First-principles data

compound & system & functional & remark & result \\
\hline
MFM capacitor at V = 0 (film: Pca21 ZrO2 (001), both electrodes: W (110)) & 8 cation planes thick, bcc W strained to fit the film, abrupt single-domain model, polarization counted from cubic fluorite, with 1 O added for each outermost cation at its top interface & LDA on r2SCAN+rVV10 geometries & not checked against measurements & difference between the polarities in the two interfaces' mean electron barrier (polarized up minus down) -0.45 eV; energy difference between the polarities (polarized up minus down) -0.10 J/m² \\
ferroelectric t-PbZr0.5Ti0.5O3(001) (P4mm) between (001)-oriented silver plates with no voltage across them & 16 cation planes thick, ending in (Zr,Ti)O2 below and PbO above, ordered alloy, fcc Ag strained to fit the film, single domain & r2SCAN+rVV10 & not checked against measurements; sensitive to the k-mesh; an interface reacted & difference between the polarities in the two interfaces' mean electron barrier (polarized up minus down) 0.70 eV \\
a shorted capacitor of polar (Pca21) Hf0.5Zr0.5O2 (001) between Ti-ended TiN(111) electrodes & 8 cation planes thick, ordered alloy, rock-salt TiN strained to fit the film, abrupt single-domain model, polarization counted from cubic fluorite, with W in place of the metal of the electrode's first plane at its top interface & LDA on r2SCAN+rVV10 geometries & not checked against measurements & difference between the polarities in the two interfaces' mean electron barrier (polarized up minus down) 0.37 eV; energy difference between the polarities (polarized up minus down) -1.13 J/m² \\
hexagonal wurtzite Al0.67Sc0.33N(0001) slab between the Ti-terminated (111) surfaces of two TiN electrodes shorted together & 8 cation planes thick, ordered alloy with zigzag chains of the rarer cation, rock-salt TiN strained to fit the film, single domain, with Ga in place of all the outermost cations at its top interface & r2SCAN+rVV10 & not checked against measurements; the electrode is strained by up to 5.6%; an interface reacted; carriers spilled into the film in r2SCAN+rVV10, so barriers and fields reflect a pinned band edge, not the interface & difference between the polarities in the two interfaces' mean electron barrier (polarized up minus down) 0.01 eV; voltage on the top electrode that makes both polarities equally stable (to first order) 0.60 V \\
(001)-oriented polar orthorhombic Hf0.5Zr0.5O2 (space group Pca2_1) between short-circuited tantalum-terminated TaN(111) electrodes & 8 cation planes thick, ordered alloy, rock-salt TaN strained to fit the film, abrupt single-domain model, polarization counted from cubic fluorite, with 1/2 O added for each outermost cation at its top interface & TASK on r2SCAN+rVV10 geometries & not checked against measurements; an electrode reconstructed & difference between the polarities in the two interfaces' mean electron barrier (polarized up minus down) -0.23 eV \\
RuAl(110)/Pca2_1-Hf0.5Zr0.5O2(001)/RuAl(110) heterostructure under short-circuit boundary conditions & 8 cation planes thick, ordered alloy, CsCl-type RuAl strained to fit the film, abrupt single-domain model, polarization counted from cubic fluorite, with 1 O removed for each outermost cation at its top interface & PBEsol on r2SCAN+rVV10 geometries & not checked against measurements; a band edge may be pinned at the Fermi level & difference between the polarities in the two interfaces' mean electron barrier (polarized up minus down) -0.65 eV \\
(0001)-oriented wurtzite Al0.67Sc0.33N between shorted (111)-oriented platinum electrodes & 8 cation planes thick, ordered alloy with zigzag chains of the rarer cation, fcc Pt strained to fit the film, abrupt single-domain model, with Sc in place of all the outermost cations at its top interface & TASK on r2SCAN+rVV10 geometries & not checked against measurements & difference between the polarities in the two interfaces' mean electron barrier (polarized up minus down) 0.35 eV \\